Computed values

S_Si with additional H near the interface of HfO2/SiO2 on strained Si0.75Ge0.25(001) (strained to Si), 2.5 Å into Si0.75Ge0.25 from interface 1 (top (001) face of Si0.75Ge0.25, in contact with SiO2) by HISS (remark: one site in one model; the same calculation in HSE06 missed its lab check) => energy of the +1/0 transition level relative to the valence-band edge of Si0.75Ge0.25 0.91 eV
H interstitial near the interface of SiO2 and Si0.75Ge0.25(001) strained to Si, z = 0.9 Å into a-SiO2 (z = 0 at interface 2), nearest bonded atoms 1 O at q = +1 and 1 Si at q = -1 by DFT-HSE06 (remark: one site in one model; its rebonding leaves an atom further out short of a bond; a lower state of another sort isn't counted; this method missed its lab check) => energy of the 0/-1 transition level relative to the valence-band edge of Si0.75Ge0.25 0.64 eV, Ec − E(0/-1), Si0.75Ge0.25 0.28 eV, 0/-1 trap level above the valence band edge of amorphous SiO2 4.97 eV, thermodynamic transition level (0/-1), energy below the conduction band minimum of amorphous SiO2 2.51 eV